## Au5Ag (Cmmm), +1% [010] uniaxial strain
DFT (r2SCAN) results
calculated energy gap: 0.0 eV

## LaSc2Br3At6 (Cm)
HSE06+D3(BJ) results
calculated energy gap: 1.8 eV

## ScMnNiRh (Pmmm)
HSE12s results
calculated energy gap: 0.0 eV

## ordered PbHg2Se1.5S1.5 (P1), (001)-plane biaxial strain: +1%
evGW0@r²SCAN results
calculated energy gap: 2.1 eV

## CuBiO2 (C2/m)
revPBE0 results
calculated energy gap: 3.1 eV

## Sc2OSeF2 (R-3m), on the lattice of Lu2OSeF2
DFT (r2SCAN) results
calculated energy gap: 1.7 eV

## B2NP (R3m)
TASK results
calculated energy gap: 0.5 eV

## Rb2LaBiS4 (P2/m)
r²SCAN0 results
calculated energy gap: 3.5 eV

## Ca2Ag3 (Immm)
hybrid DFT (HSE06) results
calculated energy gap: 0.0 eV

## GeSi2 (P-3m1)
hybrid DFT (HSE06) results
calculated energy gap: 1.1 eV

## LaH2Br (R-3m), at 3 GPa
HISS results
calculated energy gap: 3.6 eV

## HgSnS2 (R-3m)
hybrid DFT (HSE06) results
calculated energy gap: 0.0 eV

## SrH2SeS (P3m1)
r²SCAN+D3(BJ) results
calculated energy gap: 3.5 eV

## SnInAsSe (P3m1)
HSE06+D3(BJ) results
calculated energy gap: 0.6 eV

## In7P3AsSb3 (R3m)
HSE12+SOC results
calculated energy gap: 0.0 eV

## HgSnSe (Cmme), at 3 GPa
DFT (PBEsol) results
calculated energy gap: 0.0 eV

## ordered Cs0.5Rb0.5BiF4 (C2)
PBE0 results
calculated energy gap: 6.8 eV

## PbTiAlSnO6 (Pm)
hybrid DFT (HSE06) results
calculated energy gap: 0.0 eV

## ordered W0.75Mo0.25 (Immm)
HISS results
calculated energy gap: 0.0 eV

## Cu2ZnSnS2Se2 (Fmm2)
OFR2 results
calculated energy gap: 0.0 eV

## rhombohedral perovskite BiAlO3, shear strain of +4.5% between the [1-100] and [11-20] directions
DFT (PBEsol) results
calculated energy gap: 2.6 eV

## ZnIn2Se4 (P-42m), +2% biaxial strain in the (001) plane
HISS results
calculated energy gap: 2.2 eV
observed: unstrained ZnIn2Se4 (phase not stated): band gap = 1.82 eV (one of three discrepant reported values)

## Al6C3TeS2 (C2)
DFT (PBEsol) results
calculated energy gap: 0.0 eV

## PdNi2AgCu2 (Cmmm)
rMS-RPBEl results
calculated energy gap: 0.0 eV